[DFT (r2SCAN)] W (Im-3m), in uniaxial strain normal to (100), lateral lattice held: volume change (at 1.2% tensile strain) = 1.2 %, volume change (at 3% tensile strain) = 3.0 %, volume change (at 6% tensile strain) = 6.0 %, volume change (at 9% tensile strain) = 9.0 %, volume change (at 12% tensile strain) = 12.0 %, volume change (at 15% tensile strain) = 15.0 %
[DFT (r2SCAN)] cubic TiN (Fm-3m), under uniaxial tension along [111], all other stress components relaxed (remark: past the first instability in r2SCAN): volume change (at 17.5% tensile strain) = 10.7 %, volume change (at 20% tensile strain) = 12.5 %, volume change (at 22.5% tensile strain) = 14.5 %, volume change (at 25% tensile strain) = 16.4 %, volume change (at 27.5% tensile strain) = 18.5 %, volume change (at 30% tensile strain) = 20.6 %
[DFT (r2SCAN)] hexagonal GaN (P63mc), wurtzite phase, under pure shear stress on the (10-11) plane in the [-12-10] direction: volume change (at 21% shear strain) = -1.2 %, volume change (at 24.5% shear strain) = -1.7 %, volume change (at 28% shear strain) = -2.2 %, volume change (at 31.5% shear strain) = -3.0 %, volume change (at 33.2% shear strain) = -3.4 %, volume change (at 35% shear strain) = -4.1 %
[DFT (r2SCAN)] hexagonal AlN (P63mc), B4 structure, compression ∥ [2-1-10], uniaxial stress state: volume change (at 12% compressive strain) = -7.7 %, volume change (at 14% compressive strain) = -9.1 %
[DFT (r2SCAN)] hexagonal TaN (P-6m2), WC structure, strained along the (10-10) normal, in-plane lattice vectors fixed: volume change (at 18% tensile strain) = 18.0 %, volume change (at 21% tensile strain) = 21.0 %, volume change (at 24% tensile strain) = 24.0 %
[DFT (r2SCAN)] cubic CoSi2 (Fm-3m), fluorite lattice, [111] tensile loading under constant 8 GPa hydrostatic confinement, all other strains free to relax, stress and strain as increments from the hydrostatic preload (remark: the structure may change to another form before the highest stress; past the first instability in r2SCAN): volume change (at 25% tensile strain) = 10.7 %, volume change (at 27.5% tensile strain) = 11.8 %, volume change (at 30% tensile strain) = 12.9 %, volume change (at 32.5% tensile strain) = 13.7 %, volume change (at 35% tensile strain) = 14.2 %
[DFT (r2SCAN)] Si (Fd-3m), periodically ordered alloy containing 1 Sb_Si per 16 Si lattice sites, neutral Si15Sb supercell, space group F-43m, (111)[11-2] shear, all other stress components relaxed: volume change (at 1.4% shear strain) = 0.0 %, volume change (at 3.5% shear strain) = 0.0 %, volume change (at 7% shear strain) = -0.1 %, volume change (at 10.5% shear strain) = -0.3 %, volume change (at 14% shear strain) = -0.6 %, volume change (at 17.5% shear strain) = -0.9 %
[DFT (r2SCAN)] cubic Ge (Fd-3m), stretched along [111] with all other stress components relaxed to a constant 8 GPa hydrostatic pressure, stress and strain in excess of their hydrostatic values: volume change (at 1% tensile strain) = 0.6 %, volume change (at 2.5% tensile strain) = 1.5 %, volume change (at 5% tensile strain) = 3.1 %, volume change (at 7.5% tensile strain) = 4.7 %, volume change (at 10% tensile strain) = 6.4 %, volume change (at 12.5% tensile strain) = 8.2 %
[DFT (r2SCAN)] cubic Ir (Fm-3m), stretched along [111] with all other stress components relaxed to a constant 8 GPa hydrostatic pressure, stress and strain in excess of their hydrostatic values (remark: past the first instability in r2SCAN): volume change (at 10% tensile strain) = 6.6 %, volume change (at 12.5% tensile strain) = 8.3 %, volume change (at 15% tensile strain) = 9.8 %, volume change (at 17.5% tensile strain) = 11.5 %, volume change (at 20% tensile strain) = 13.2 %, volume change (at 22.5% tensile strain) = 14.8 %
[DFT (r2SCAN)] cubic Al (Fm-3m), stretched along [111] with all other stress components relaxed to a constant 8 GPa hydrostatic pressure, stress and strain in excess of their hydrostatic values: volume change (at 1% tensile strain) = 0.5 %, volume change (at 2.5% tensile strain) = 1.2 %, volume change (at 5% tensile strain) = 2.6 %, volume change (at 7.5% tensile strain) = 4.1 %, volume change (at 10% tensile strain) = 5.8 %, volume change (at 12.5% tensile strain) = 7.4 %
[DFT (r2SCAN)] tetragonal MoSi2 (I4/mmm), C11b crystal, stretched in the [110] direction, cell otherwise free to relax (remark: past the first instability in r2SCAN): volume change (at 12.5% tensile strain) = 9.9 %, volume change (at 15% tensile strain) = 12.0 %, volume change (at 17.5% tensile strain) = 14.2 %, volume change (at 20% tensile strain) = 16.2 %, volume change (at 22.5% tensile strain) = 18.2 %, volume change (at 25% tensile strain) = 20.2 %
[DFT (r2SCAN)] SrTiO3 (Pm-3m), cubic perovskite structure, in tension along [100], other stresses relaxed (remark: in r2SCAN the structure is unstable, or nearly so, even before it's strained): volume change (at 1% tensile strain) = 0.5 %, volume change (at 2.5% tensile strain) = 1.4 %, volume change (at 5% tensile strain) = 2.8 %, volume change (at 7.5% tensile strain) = 4.3 %, volume change (at 10% tensile strain) = 5.8 %, volume change (at 12.5% tensile strain) = 7.4 %
[DFT (r2SCAN)] cubic C (Fd-3m), (110)[1-10] shear loading, all other σij = 0: volume change (at 21% shear strain) = 0.4 %, volume change (at 24.5% shear strain) = 0.6 %, volume change (at 28% shear strain) = 0.9 %, volume change (at 31.5% shear strain) = 1.3 %, volume change (at 35% shear strain) = 1.7 %, volume change (at 38.5% shear strain) = 2.3 %
[DFT (r2SCAN)] Ta (Im-3m), under a constant hydrostatic pressure of 8 GPa, in tension along [111], other stresses relaxed, stress and strain counted from the hydrostatic state: volume change (at 1% tensile strain) = 0.3 %, volume change (at 2.5% tensile strain) = 0.9 %, volume change (at 5% tensile strain) = 1.7 %, volume change (at 7.5% tensile strain) = 2.3 %, volume change (at 8.8% tensile strain) = 2.4 %, volume change (at 10% tensile strain) = 2.5 %
[DFT (r2SCAN)] cubic NiAl (Pm-3m), (110)[001] shear at a constant hydrostatic pressure of 8 GPa, other stress components relaxed, stress and strain relative to the hydrostatic state: volume change (at 1.4% shear strain) = 0.0 %, volume change (at 3.5% shear strain) = 0.1 %, volume change (at 7% shear strain) = 0.4 %, volume change (at 10.5% shear strain) = 0.8 %, volume change (at 14% shear strain) = 1.3 %, volume change (at 17.5% shear strain) = 2.0 %
[DFT (r2SCAN)] orthorhombic NiSi (Pnma), MnP structure with b < a < c, sheared on the (001) plane in the [010] direction, remaining stresses relaxed to zero: volume change (at 1.4% shear strain) = 0.0 %, volume change (at 3.5% shear strain) = 0.1 %, volume change (at 7% shear strain) = 0.5 %, volume change (at 8.8% shear strain) = 0.8 %, volume change (at 9.9% shear strain) = 1.1 %, volume change (at 10.5% shear strain) = 1.2 %
[DFT (r2SCAN)] cubic RuSi (Pm-3m), under uniaxial tension along [111], all other stress components relaxed: volume change (at 1% tensile strain) = 0.3 %, volume change (at 2.5% tensile strain) = 0.8 %, volume change (at 5% tensile strain) = 1.7 %, volume change (at 7.5% tensile strain) = 2.7 %
[DFT (r2SCAN)] cubic Cu (Fm-3m), stretched along [100] with all other stress components relaxed to a constant 8 GPa hydrostatic pressure, stress and strain in excess of their hydrostatic values (remark: past the first instability in r2SCAN): volume change (at 25% tensile strain) = 10.9 %, volume change (at 27.5% tensile strain) = 12.4 %, volume change (at 30% tensile strain) = 14.1 %, volume change (at 32.5% tensile strain) = 15.8 %, volume change (at 35% tensile strain) = 17.6 %, volume change (at 37.5% tensile strain) = 19.4 %
[DFT (r2SCAN)] hexagonal Si3N4 (P63/m), β-Si3N4 structure, uniaxial tensile stress along [10-10]: volume change (at 22.5% tensile strain) = 13.7 %
[DFT (r2SCAN)] orthorhombic TiSi2 (Fddd), C54 phase, b < a < c, uniaxial tension along [101], all other stress components relaxed: volume change (at 1% tensile strain) = 0.5 %, volume change (at 2.5% tensile strain) = 1.3 %, volume change (at 5% tensile strain) = 2.6 %, volume change (at 7.5% tensile strain) = 4.0 %, volume change (at 10% tensile strain) = 5.5 %, volume change (at 12.5% tensile strain) = 6.6 %
[DFT (r2SCAN)] hexagonal Ti (P63/mmc), (10-10)[-12-10] shear loading, all other σij = 0 (remark: in r2SCAN the structure is unstable, or nearly so, even before it's strained): volume change (at 1.4% shear strain) = 0.0 %, volume change (at 3.5% shear strain) = 0.0 %, volume change (at 7% shear strain) = 0.0 %, volume change (at 8.8% shear strain) = 0.0 %, volume change (at 10.5% shear strain) = 0.0 %, volume change (at 11.4% shear strain) = 0.0 %
[DFT (r2SCAN)] cubic GaAs (F-43m), stretched along [111] with all other stress components relaxed to a constant 4 GPa hydrostatic pressure, stress and strain in excess of their hydrostatic values: volume change (at 15% tensile strain) = 10.5 %, volume change (at 17.5% tensile strain) = 12.8 %, volume change (at 20% tensile strain) = 15.2 %, volume change (at 22.5% tensile strain) = 17.9 %
[DFT (r2SCAN)] cubic CdTe (F-43m), under uniaxial tension along [100], all other stress components relaxed: volume change (at 15% tensile strain) = 3.2 %, volume change (at 17.5% tensile strain) = 3.9 %, volume change (at 20% tensile strain) = 4.6 %, volume change (at 22.5% tensile strain) = 5.5 %, volume change (at 25% tensile strain) = 6.4 %, volume change (at 27.5% tensile strain) = 7.4 %
[DFT (r2SCAN)] Nb (Im-3m), in tension along [110], other stresses relaxed (remark: the structure may change to another form before the highest stress): volume change (at 3.1% tensile strain) = 0.2 %, volume change (at 3.8% tensile strain) = 0.3 %, volume change (at 5% tensile strain) = 0.6 %, volume change (at 7.5% tensile strain) = 1.4 %, volume change (at 10% tensile strain) = 2.4 %, volume change (at 12.5% tensile strain) = 3.6 %